Compound	Functional	Remark	Constant-volume specific heat (harmonic approximation, 100 K) [kJ/(kg K)]	Constant-volume specific heat (harmonic approximation, 150 K) [kJ/(kg K)]	Constant-volume specific heat (harmonic approximation, 200 K) [kJ/(kg K)]	Constant-volume specific heat (harmonic approximation, 250 K) [kJ/(kg K)]	Constant-volume specific heat (harmonic approximation, 300 K) [kJ/(kg K)]	Constant-volume specific heat (harmonic approximation, 400 K) [kJ/(kg K)]
amorphous Hf80Lu20 oxynitride with 50% N	r²SCAN+rVV10	a learned potential made the glass	0.110	0.156	0.193	0.220	0.240	0.266